Computed values

r2SCAN on HSE06 geometries predicts that the Nb-F pair (Nb_Zr–F_O) in monoclinic ZrO₂ (charge 0, spin 1, on the O site with 3 Zr at a mean 2.09 Å, about C1 symmetry, nucleus: Zr with 7 O at 2.06 to 2.27 Å, 3.38 Å from the atom with the most spin) (remark: hardly checked against measurements for such a metal; the isotropic part is numerically unsure by about 3 MHz; the isotropic part lacks core polarization; in a test radical the isotropic part was over 25% off the all-electron value) has a ⁹¹Zr isotropic hyperfine coupling constant of -3.43 MHz.